{"formula": "anatase TiO2", "sg": "I41/amd", "case": "Y on Ti's site, charge 0, spin 1/2, about C2v symmetry, nucleus: Ti with 6 O at 1.82 to 2.14 Å, 2.14 Å from the atom with the most spin, mean of 2 alike", "xc": "HSE06 hybrid DFT", "remark": "a lower, rearranged state exists", "smallest-magnitude principal value of the ⁴⁷Ti hyperfine tensor [MHz]": 2.47, "principal value of A(⁴⁷Ti) with the second-largest magnitude [MHz]": 2.81, "⁴⁷Ti hyperfine matrix eigenvalue with the largest absolute value [MHz]": 3.00, "core spin-polarisation contribution to the ⁴⁷Ti Fermi contact term [MHz]": -0.94}